DFT results

r2SCAN meta-GGA run on amorphous InGaZnO4 generated with a cooling rate of 270 K/ps, In atom (bonded to 6 O at 2.09 to 2.34 Å), pristine structure from quench run 6 (remark: such values missed their lab check, which had only other elements; a learned potential made the glass) finished: C_Q(¹¹⁵In) = 263 MHz, η_Q = 0.26